When ordered Ba$_{3}$Sn$_{0.5}$Ge$_{1.5}$Pb (C2) is calculated with DFT (LDA) (remark: doubtful: it includes the strain energy of another functional's geometry), the energy of mixing from Ba2SnGe and Ba2PbGe in the Amm2 structure is -0.024 meV/atom.

When ordered KLi$_{2}$As$_{0.5}$Sb$_{0.5}$ (Pmm2) is calculated with DFT-PBEsol (remark: doubtful), the mean electronic relative permittivity is 6.638, the mean lattice thermal conductivity at 300 K is 1.593 W/(m K), the mean lattice thermal conductivity at 300 K with a single isotope of each element is 1.608 W/(m K) and the long-wavelength refractive index (mean over directions) is 2.576.

When Pb$_{2}$BaS$_{3}$ (Immm) is calculated with DFT-PBEsol, the volume is 27.7 Å³ per atom.

We ran optPBE-vdW on Ca$_{3}$SSe$_{2}$ (P-3m1) and found that its formation energy is -2.22 eV per atom.